DFT results

compound & space group & functional & density [g cm⁻³] & E$_{hull}$ (compound itself excluded from the hull) [meV atom⁻¹] \\
\hline
CaCu$_{2}$B$_{2}$O$_{6}$ & I$\bar{4}$2m & r2SCAN+U & 3.77 & 48 \\